crystal	case	method	remark	change in initial-state C 1s binding energy caused by the defect at one atom 3.4 Å from its centre [eV]	change in initial-state O 1s binding energy caused by the defect at one atom 3.4 Å from its centre [eV]	defect-induced Si 2p core-level binding energy shift (initial-state approximation, single atom at 3.6 Å from the defect centre, lower-valued of 2 groups there) [eV]	defect-induced ΔEB(Si 2p) (initial state, one atom 3.6 Å from the defect center, higher of 2 distinct values there) [eV]	change in initial-state O 1s binding energy caused by the defect at one atom 3.7 Å from its centre [eV]	change in initial-state O 1s binding energy caused by the defect at one atom 3.8 Å from its centre [eV]
SiO2 on the {0001} faces of 4H-SiC (structural model 4)	regular C-C bond with added NH (charge +1; spin moment 1 μB; 0.1 Å into the 4H-SiC from the interface at the Si face (0001) of 4H-SiC; nearest its centre are C at 0.8 Å, N at 0.9 Å and H at 1.3 Å) in a stack	PBEsol on HSE06 geometries	atoms' shifts narrowly missed their lab check; one small model of the interface; a bond of the stack has broken; the named bond stays whole, and another breaks	0.50	0.40	0.54	0.72	0.73	0.56